Calculated properties

- WMo2C3 (P-62m, #189): DFT (r2SCAN) average volume per atom 10.4 Å^3/atom
- K2CdGeSe4 (I-42m, #121): r²SCAN+rVV10 rigidity modulus 15 GPa, Young modulus 39 GPa
- PtBe (P4/mmm, #123), (100)-oriented surface: DFT (r2SCAN) surface energy γ 1.93 J/m2
- HoCoC (P42/mmc, #131), (101)-oriented surface: PET-MAD, on structures that it relaxed and DFT didn't (remark: on (101), C next to Ho, H to Co and Ho) machine-learned force field (MLFF) energy of side-by-side CH4 dissociation products at MLFF-optimized geometries 0.03 eV
- AsPSe3 (P21/c), (010) surface: r²SCAN+D4 surface energy γ 0.14 J/m2
- La2InO2 (I4/mmm): DFT (r2SCAN) rigidity modulus 31 GPa, Young modulus 79 GPa
- HgMoO4 (Cmcm, #63): r²SCAN+U compression modulus 18 GPa
- BiGaS3 (Pm, #6): r²SCAN+rVV10 average volume per atom 23.7 Å^3/atom
- ZrPo2 (P-3m1, #164): r²SCAN+D4 average volume per atom 33.8 Å^3/atom
- TlGeCl3 (P212121, #19): hybrid DFT (HSE06) HSE06 hole complexity factor 1.7, HSE06 hole effective mass along the lightest direction 0.49 m_0, largest principal hole effective mass (HSE06) 4.81 m_0, smallest HSE06 direct gap between the top two valence bands near the band edge 0.38 eV, assured p-type complexity factor at the HSE06 level 1.7, assured DOS mass md* for holes from HSE06 1.49 m_0
- TaC (P63/mmc, #194), (10-10)-oriented surface, slab: large: RPBE RPBE ΔE_ads(*O) -1.36 eV
- LiLa4Te5 (I4, #79): r²SCAN+rVV10 rigidity modulus 25 GPa, Young modulus 65 GPa
- GdIn17SnSe8S9 (P3m1): r²SCAN+rVV10 formation enthalpy -0.57 eV atom⁻¹
- Cs2La2Ti3O10 (P21/c): DFT (r2SCAN) average volume per atom 14.6 Å^3/atom
- CsTi3GaSb4 (P6/mmm, #191), (0001)-oriented surface: r²SCAN+rVV10 surface energy γ 0.29 J/m2
- Ba3H2Si2O6 (R-3m, #166): r²SCAN+rVV10 mass density 4.80 g/cc, formation energy with respect to competing phases 8 meV/atom, cohesive energy (E_coh) 5.63 eV atom⁻¹
- Sc2Mg7 (R3m): DFT (r2SCAN) net magnetization 0.00 Bohr magnetons per atom
- VMoO5(OH) (P-1, #2): r²SCAN+D4 net magnetization 0.00 Bohr magnetons per atom
- NaY5W12O32 (P2/m), (102) surface: DFT (r2SCAN) (remark: may be polar) surface energy γ 1.42 J/m2
- Cs3Ga13As10 (R-3): r²SCAN+rVV10 formation enthalpy -0.42 eV atom⁻¹
- PtIn (P63/mmc, #194): DFT (r2SCAN) mass density 12.66 g/cc, formation energy with respect to competing phases -34 meV/atom, cohesive energy (E_coh) 4.67 eV atom⁻¹, total density of states (TDOS) at EF 0.30 per eV per atom
- V3Re2Os2Al (I4/mmm): DFT (r2SCAN) average volume per atom 13.7 Å^3/atom
- RbNa2Pd3P2 (R-3m, #166): DFT (r2SCAN) mass density 4.96 g/cc, formation energy with respect to competing phases 67 meV/atom, cohesive energy (E_coh) 3.25 eV atom⁻¹, total density of states (TDOS) at EF 0.32 per eV per atom
- PaNb7B8O32 (I-42m, #121): r²SCANh calculated band gap with SOC 3.98 eV, mass density 5.65 g/cc, formation energy with respect to competing phases 26 meV/atom